Simulation summary

When the (010) facet of InLa3Te6 (Cmc2_1) (terminated by 2 Te over Te, from the bulk band edges) is calculated with r2SCAN+rVV10, the electron affinity is 4.31 eV.
When the (100) facet of Cr5AlSe8 (F-43m) (terminated by half a layer of Cr over 2 Se, from the bulk band edges) is calculated with HSE, the electron affinity is 4.31 eV.
When the (001) facet of iridarsenite (IrAs2) (P2_1/c) (terminated by As over As and Ir, from the bulk band edges) is calculated with HSE, the electron affinity is 4.10 eV.
When the (100) facet of double perovskite WCoBa2O6 (terminated by O over 2 Ba, from the bulk band edges) is calculated with r2SCAN+U, the electron affinity is 0.94 eV.
When the (111) facet of Ag4SiO4 (P4_2/n) (terminated by O over Ag, from the bulk band edges) is calculated with HSE, the electron affinity is 4.62 eV.
When the (01-11) surface of Ba5Ta4O15 (P-3m1) (ending in BaO2 over O, from the bulk band edges) is calculated with r²SCAN, the electron affinity is 2.37 eV.
We ran r²SCAN on the (110) surface of Zn2Ti3O8 (C2/m) (ending in O over O and Zn, from the bulk band edges) and found that its electron affinity is 4.22 eV.
When the (100) facet of HgAg2SiSe2S2 (C2) (terminated by half a layer of Ag over Se, from the bulk band edges) is calculated with r²SCAN, the electron affinity is 4.47 eV.
When the (110) facet of In3Cu3SiSe8 (P-4) (terminated by 2 Se over CuInSi, from the bulk band edges) is calculated with HSE, the electron affinity is 4.41 eV.
We ran r²SCAN on the (10-11) facet of Ir2CaP2 (P3_221) (terminated by P over Ir, from the bulk band edges) and found that its electron affinity is 4.20 eV.
We ran HSE on the (110) facet of NaCl-type NaH (terminated by half a layer of NaH over NaH, from the bulk band edges) and found that its electron affinity is 0.17 eV.
When the (10-17) facet of calcite-type InBO3 (terminated by half a layer of InO2 over BO, from the bulk band edges) is calculated with r²SCAN, the electron affinity is 3.99 eV.